Calculated properties

Formula & Space group & Functional & Volume [Å³ per atom] \\
\hline
Pt$_3$Ru$_3$W$_2$ & P$\bar{6}$m2 & DFT (PBEsol) & 14.4 \\
Ag$_2$SrS$_2$ & I4$_1$/amd & PET-OMat-S (machine-learned potential) & 24.5 \\